Si3C2 [Cm], +1.6% (001) biaxial strain | DFT-r2SCAN | a-axis lattice constant: 18.26 Å | unit-cell parameter b: 2.986 Å | unit cell dimension c: 4.616 Å | mass per unit volume: 2.957 g/cm³ | average distance from each atom to its closest neighbor: 1.867 Å | distance from silicon to the closest atom in its first coordination shell: 1.848 Å